First-principles data

Calculations on the band of the Si-O stretch of O bonded to Hf and Si (mixed with the symmetric Hf-O stretch of O bonded to Hf and Si; the higher in wavenumber of 2 such; one mode per cell) at the reacting site after the step O-H* + O-HfI3* → (O)2HfI2* + HI (earlier: HfI4 binds at O-H and loses I as HI) on amorphous SiO2 surface carrying 4.1 × 10¹⁴ OH/cm² (computational cell 1.5 nm² in area) with DFT-PBEsol (remark: not checked against measurements; one small patch, and a learned potential made the glass; the product may have lower forms) yield an IR intensity per cell with the field normal to the surface of 390 km/mol.